DFT results

Formula & Symmetry & Case & Method & Remark & Result \\
\hline
180° domain wall on (100) in ferroelectric orthorhombic Pca2_1 HfO2 with Gd substituted for Hf at the wall & - & same tetragonal distortion in both domains, no polar-layer offset, q = -1, defect at nonpolar parent coordinates (0.5, 0, 0.5), 51 Å² of DW per defect & LDA on r2SCAN+rVV10 geometries & not checked against measurements; the fixed cell favours places midway through a step; uncorrected for its images' field, which can attract the wall & defect binding energy at the domain wall, where positive values favour binding 0.038 eV \\
COS on Ru(0001) with every fcc hollow filled by H & - & coverage 0.99 × 10¹⁴ cm⁻², molecular state & r2SCAN+rVV10 & not checked against measurements; partly dissociated, with a bond stretched by over 18%; at best metastable, as a reacted form is lower in r2SCAN+rVV10 & adsorption energy (negative if bound) -0.28 eV \\
thermal ALD of Rh on Rh(111) from Rh(cod)Cp, then HI, then H2 & - & doses: 10 Pa for 2 s then 100 Pa for 10 s then 100 Pa for 10 s, with 5 s purges, cod: 1,5-cyclooctadiene & a mean-field microkinetic model on r2SCAN+rVV10//rev-vdW-DF2 (worse than guessing on published processes) & this model missed its lab check; the model has no sink for the precursor's carbon, so any that stays limits growth; the slab's lower magnetic state isn't used; near this end, the cycles swing, perhaps falsely, and their mean is taken & T_min of the ALD window (scan range 50–400 °C) 200 °C \\
hydroxylated α-Al2O3(0001) (15.3 bridging OH/nm²) & - & C atom (in C13H17HfO; bonded to 3 C) of the adsorbed product of the step O-H* + Hf(MeCp)2Me(OMe) → O-Hf(MeCp)2(OMe)* + CH4, at a coverage of 0.73/nm² & r2SCAN ΔSCF on r2SCAN+rVV10 geometries & not checked against measurements; the product may have lower forms & core-level C 1s binding-energy shift (relative to C bonded to 3 C and Hf in gaseous Hf(MeCp)2Me(OMe)) -2.70 eV; initial-state part of the C 1s shift (relative to C bonded to 3 C and Hf in gaseous Hf(MeCp)2Me(OMe)) -1.87 eV; final-state (screening) part of the C 1s shift (relative to C bonded to 3 C and Hf in gaseous Hf(MeCp)2Me(OMe)) -0.83 eV \\
Si(111) with one H on each top Si atom & - & etch step (*Si)SiCl3 + Cl(g) → *Si• + SiCl4(g) (Cl• breaking the last Si-Si back bond; once the site has reacted with 2 HCl), cell area 1.15 nm² & RPBE//r2SCAN+rVV10 & r2SCAN+rVV10 missed its lab check on barriers; a barrierless path may exist; its electronic state is in doubt; semilocal DFT tends to lower or remove radicals' barriers; the path was followed in a higher electronic state & barrier height measured from the adsorbed state 0.34 eV; Ea,rev (from the adsorbed products) 3.35 eV \\
AlRu & Pm-3m, no. 221 & crystal surface cut parallel to the (3 3 -1) plane, unreconstructed, vicinal to (110), second most stable step-edge termination (PBEsol, mid-range chemical potentials), lowest-coordinated atom 7-fold Ru, deficit of 0.5 Al atoms per period relative to bulk plus terraces & r2SCAN+rVV10 on rescaled PBEsol geometries & not checked against measurements; run without spin, though a magnetic state lies lower & surface formation energy (chemical potentials midway between the pure elements' limits) 3.32 J/m^2 \\
gas-phase dissociative electron attachment e⁻ + In(acac) → In⁻ + acac & - & acac: acetylacetonato & PBE0-D3(BJ)//ωB97X-D3(BJ) & not checked against measurements; an atom's spin-orbit lowering may be too small & thermodynamic threshold (T = 0 K) 3.41 eV \\
the aqueous equilibrium [MoOCl2(H2O)3] + Cl⁻ + H⁺ ⇌ [MoCl3(OH)(H2O)2] + H2O & - & - & PBE0-D3(BJ)/SMD//B3LYP-D4 with no outer waters and a literature proton hydration energy & not checked against measurements, and ωB97M-V/SMD's mean absolute error on binding constants is 8.1 log units & logarithm of the equilibrium constant (log_10 K) at 25 °C 9.5 \\
non-crystalline SiO2 with 4.1 surface OH groups per square nanometer & - & reaction [C2H3O2]* + MoO2Br2 → Br* + [C2H3O2]MoO2Br at a full inhibitor layer of acetic acid (bound by AcOH + OH* → C2H3O2* + H2O; 3.4 per nm²), lateral cell area 1.45 nm², under 10 Pa of gas & transition-state theory on ωB97M-V//r2SCAN+rVV10 & not checked against measurements; a higher saddle may lie on the way; an unconfirmed saddle; one patch of a glass that a learned potential made; the by-product is still bonded; the slab has a lower form; with estimated vibrations & log10 of the net rate per site in s⁻¹ at 250 °C, ignoring competing reactions -9.3; log10 of the net rate per site in s⁻¹ at 400 °C, ignoring competing reactions -7.5; log10 of the net rate per site in s⁻¹ at 550 °C, ignoring competing reactions -6.2 \\
vacancy-compensated Yb-doped Hf0.5Zr0.5O2 (monoclinic, P21/c) with 12.5% Yb on cation sites and 3.12% vacancies on O sites & - & fully relaxed Hf14Zr14Yb4O62 supercell, one special quasi-random structure & HSE & not checked against measurements; 4f levels left out & calculated energy band gap (counting any defect levels) 5.18 eV \\
Cl transfer from Al(N(CH3)2)2Cl* to the Al/Ni-terminated NiAl(110) surface to give Al(N(CH3)2)2* and Cl* & - & - & rev-vdW-DF2 & this method missed its lab check; the saddle has no imaginary mode on a rigid slab & reaction barrier measured from the adsorbed reactant 0.85 eV; ETS relative to the gas-phase reactant -1.82 eV \\
a-InGaZnO4 (low density, 5.53 g/cc) & - & O atom (bonded to 2 Ga and 2 Zn; to 2 Ga and 3 Zn without the defect; 3.51 Å from the defect) at interstitial H (charge -1; as a hydroxyl; nearest metals Zn at 2.4 Å, Zn at 2.4 Å, Ga at 2.5 Å, In at 2.9 Å and Ga at 2.9 Å) & HSE06 on r2SCAN geometries & such values missed their lab check; a learned potential made the glass; metals trap two of the electrons, and in HSE06 such forms are almost never as stable as charge +1; includes a lasting rearrangement of the glass & ¹⁷O C_Q 1.10 MHz \\
fluorinated m-ZrO2(-111) with 18.0 F/nm² & - & reaction Zr(py)* + pyridine(g) → Zr(py)2* (py = pyridine) at a top Zr atom (originally bonded to already come out onto the surface, 6.4 Å from its site, and has 6 F), reconstructed surface, 1.33 nm² cell & rev-vdW-DF2//r2SCAN+rVV10 & not checked against measurements; crowded by its periodic images; includes a rearrangement of the surface; the surface has many rebuilt forms, and lower ones may exist; the surface is metastable, as it has a lower form & reaction energy for uptake of the ligand -1.59 eV \\
gas-phase dissociative electron attachment e⁻ + TeH(OEt) → Te(OEt) + H⁻ & - & - & r2SCAN-D4//ωB97X-D3(BJ) & not checked against measurements & thermodynamic threshold (T = 0 K) 1.88 eV \\
Si on Mo's site in free-standing monolayer 2H-MoSe2 & - & - & HSE & a lower bound, as the guest's own compounds aren't counted; not checked against measurements & E^f(q = 0) at the Mo-rich limit, Si chemical potential set by bulk Si in the diamond structure 3.96 eV; E^f(q = 0) at the Se-rich limit, Si chemical potential set by bulk Si in the diamond structure 1.66 eV \\
CH3⁺ + CH3CHN + 2e⁻ fragmentation channel of gas-phase NiPr under electron impact & - & parent molecule: isopropylnitrene & PBE0-D3(BJ)//ωB97X-D3(BJ) & not checked against measurements & thermodynamic threshold (T = 0 K) 10.93 eV \\